formula & space group & case & theory & remark & core-level O 1s binding-energy shift (relative to O on As's site at charge +1) [eV] & initial-state part of the O 1s shift (relative to O on As's site at charge +1) [eV] & final-state (screening) part of the O 1s shift (relative to O on As's site at charge +1) [eV] \\
\hline
zinc-blende GaAs & F-43m & B on Ga's site next to O on As's site, charge -1, atom: O with 1 B at 1.31 Å and 1 Ga at 1.97 Å, part of the defect & r²SCAN ΔSCF & such values missed their lab check; one k-point can split like atoms by about 0.3 eV & -0.18 & -0.96 & 0.78 \\